Computed values

InScO3 (P63/mmc), (10-10) surface, t_film = 12.0 Å | DFT-LDA | valence band maximum below the vacuum level: 5.8 eV
HfTa3C4 (R-3m), neutral H interstitial, referenced to the elemental phases, 32 atoms per supercell, biaxial ε_∥ = +3% in (111) | r2SCAN+SOC (remark: doubtful: it includes the strain energy of another functional's geometry) | E_form: 1.4 eV
TiV3O8 (C2/m) | RPBE (remark: doubtful: it includes the strain energy of another functional's geometry) | formation energy from the elements: -2.3 eV per atom
wurtzite AlSb | GGA-PBEsol (remark: doubtful) | static relative permittivity: 13; vs measured: AlSb (F-43m): static permittivity 10.9 (at microwave frequency)
K4Sb3 (Cmcm) | PBE+D3(BJ) (remark: doubtful: it includes the strain energy of another functional's geometry) | formation energy from the elements: -0.4 eV per atom
SrCdZnAs2 (P3m1), neutral As-on-Cd antisite defect, 45-atom simulation cell | GGA-PBEsol | mean outward relaxation of the nearest neighbours around the defect: -0.051 Å | displacement d_max of the most displaced host atom: 0.073 Å
SnSi2 (Imm2) | BLYP | formation energy from the elements: 0.1 eV per atom
GeSn3PO7 (Pmm2), pair in the middle configuration | GGA-PBE | defect pairing energy (negative when pairing is favourable): -1.194 eV
Ti, (111)-oriented slab, roughly 14 angstroms thick | GGA-PBE | length of lattice vector a: 2.908 Å | mean nearest-neighbour distance: 2.822 Å | thickness excluding van der Waals radii: 11.64 Å
trigonal SbI3 | HSE | calculated band-gap energy: 2.6 eV; vs measured: band gap 2.2 eV
Ga2TeS (R3m), isolated sheet, 1L | r2SCAN+D3(BJ) | formation energy from the elements: -0.5 eV per atom
Mg2GeSiN4 (Pc) | PW91 | calculated widest gap in the density of states around E_F: 3.361 eV | calculated E_LUMO − E_HOMO: 3.361 eV
Si2CGe (Cm), neutral Si-on-C antisite defect (site 3 of 3), relative to the pure elements, supercell of 24 atoms | PET-OMat-S (machine-learned potential) | E_form: 0.3 eV
GeSi2 (C2/m), (100) surface, 11.7 Å film, hydrogen-capped | PBE0@PBE | electron affinity: 3.0 eV
W3MoS4O4 (Cm) | DFT-LDA (remark: doubtful: it includes the strain energy of another functional's geometry) | mixing energy relative to W3MoS8 and W3MoO8 in the Imm2 structure: 45.56 meV per atom
MgCuAg (Imma) | DFT-LDA | formation energy from the elements: -0.1 eV per atom
monoclinic HfO2 (P21/c), (0 1 0) surface, t_film = 5.2 Å | GGA-PBE | electron affinity: 1.9 eV; vs measured: HfO2 (phase not stated): electron affinity 2.7 eV
NaAgO (I4/mmm), (1 1 0) surface, t_film = 6.6 Å | GGA-PBEsol | electron affinity: 2.4 eV
Al2Se2ClBr (Pmm2), Br-site Te, -1.2% biaxial strain in the (001) plane (indexed on the ordered cell), 1 in 4 | PBE+D4 (remark: doubtful: it includes the strain energy of another functional's geometry) | energy of substitution: 2.5 eV
InTeI, Te-site Sb in a sheet, 12.5% Sb-doped | GGA-PBE (remark: doubtful) | valence band maximum below the vacuum level: 5.8 eV
CoNiB (Ima2), (0 1 0) surface, t_film = 4.9 Å | GGA-PBEsol | electronic density of states near the Fermi level (within about 0.2 eV): 1.047 states/eV per atom | spin polarization around the Fermi energy: -35.25 % | maximum atom-resolved spin moment: 1.067 Bohr magnetons
MgSiO3 (C2/m), (0 0 1) surface, t_film = 16.7 Å | r²SCAN | surface energy γ: 1.7 J/m2
Na3In (Fm-3m) | DFT-LDA | bulk modulus K: 17 GPa
RhPt (R-3m), (10-10) surface, t_film = 4.7 Å | GGA-PBEsol | surface energy γ: 2.3 J/m2